Task: estimate the r²SCAN+U result for Cl6 Cs3 U1 (P2_1/c, #14).
Answer: separation of the two highest valence bands in the VBM spin channel 0.00 eV

Q: What does r2SCAN give for Hf1 Nb1 Ti3 (P-1, #2)?
A: The mean atoms-in-molecules (AIM) charge on Hf is -0.13 e, the mean atoms-in-molecules (AIM) charge on Ti is 0.29 e and the mean atoms-in-molecules (AIM) charge on Nb is -0.74 e.

Task: estimate the r2SCAN result for NbVIr2 (P4/mmm).
Answer: NN Nb–Ir separation 2.74 Å and NN V–Ir separation 2.74 Å

Q: What does r2SCAN give for Sr2CuWO6 (C2/m)?
A: The hull distance is 27 meV/atom, the volumetric mass density is 6.88 g/cm^3 and the SOC-corrected formation energy is -2.498 eV per atom.